First-principles data

At the HSE06@PBE level, SnSi5 (Imm2) shows a calculated smallest direct gap of 1.137 eV.
At the LAK level, a (11-20)-oriented trigonal Si3 Sn1 surface (P3m1) (film thickness: 8.0 Å, termination: H) shows an ionization energy of 4.96 eV.
According to HSE06, rhombohedral Ba1 Mo1 O8 Sr2 Ti1 (R3m) has a calculated band gap of 4.31 eV.
At the HSE06 level, a sheet of MoSeTe (Pm) (1 layer) shows a calculated smallest direct gap of 1.852 eV.
According to r2SCAN0, a neutral In vacancy (next to 1 As and 3 P) in In2AlP2As (P3m1) (24-atom cell) has a calculated gap between filled and empty levels of 0.000 eV.
At the PET-MAD-S 1.6 (machine-learned potential) level, a neutral native gallium interstitial (Ga_i) in GaN (gallium(III) nitride) ((0001) biaxial strain ε = +1%, 36-atom cell, N-rich limit) shows a formation energy of 8.56 eV.
According to vdW-DF-C09, monoclinic Nb2 Se8 Ti1 V1 (C2/m) (remark: doubtful: it includes the strain energy of another functional's geometry) has a formation energy of -0.76 eV/atom.
According to PBE, a (010)-oriented orthorhombic Nb1 O8 Ta1 W2 surface (Cmmm) (10.4 Å thick) has a density of states within about 0.2 eV of the Fermi level of 0.459 states/eV per atom.
According to PBEsol, the (001) surface of monoclinic LiNbO3 (LN) (C2/c) (19.6 Å thick) has a surface energy of 2.27 J/m2.
At the PBEsol level, monoclinic Cd1 Pb5 Te6 (C2/m) shows a volume of 32.4 Å³/atom.
According to r2SCAN, a (001)-oriented monoclinic Al4 Ni3 surface (C2/m) (12.4 Å thick) has a density of states within about 0.2 eV of the Fermi level of 0.499 states/eV per atom.
At the PBE level, a sheet of 3R-WS2 (R3m) (2 layers) shows a hole mass (harmonic mean over directions) of 0.986 m_e.
According to PBEsol, cubic Be1 Ni1 (Pm-3m) has a lattice constant a of 2.584 Å, a density of 6.518 g/cm³, a mean distance to the nearest neighbour of 2.238 Å and a shortest distance between two atoms of 2.238 Å. As measured, it has a = 2.621 Å (CsCl type) and a density of 6.25 g/cm³ (B2).
According to PBEsol, a (110)-oriented tetragonal In1 N2 Y1 surface (P4/mmm) (4.8 Å thick) has a work function of 3.64 eV.
At the PBEsol level, a (001)-oriented rock-salt lead(II) telluride surface (16.1 Å thick) shows an ionization energy of 4.59 eV. In the lab, PbTe (Fm-3m) shows an ionisation energy of 5 eV (photoemission threshold).
According to HSE06, a freestanding sheet of 4H-tin(IV) sulfide (P63mc) (1-layer-thick film) has an electron affinity of 4.98 eV. Experimentally, SnS2 (P-3m1) has an electron affinity of 4.2 eV.